HSE06 ΔSCF on r²SCAN geometries gives an In atom (neighbours O at 2.09, 2.10, 2.12, 2.13 and 2.13 Å; nearest metal Ga at 3.19 Å) in amorphous InGaZnO4 of low density (4.75 g/cm³) (defect-free, quenched sample 3) (remark: not checked against measurements; a learned potential made the glass) an indium 3d core-level binding energy minus its mean value in the film without defects of -0.38 eV.